DFT results

DFT-r2SCAN run on (120) tetragonal Nb9O25P surface [I-4], O termination above O, O, O and O finished: surface energy = 1.2 J/m2
DFT-r2SCAN run on (100) orthorhombic CTaV2 surface [Cmcm], CTaV2 termination above CTaV2 finished: surface energy = 3.3 J/m2
DFT-r2SCAN run on (110) cubic RhRuTaZn surface [F-43m], RhRuTaZn termination above RhRuTaZn finished: surface energy = 2.6 J/m2
DFT-r2SCAN run on (110) orthorhombic B3TaV surface [Cmcm], Ta termination above V finished: surface energy = 3.7 J/m2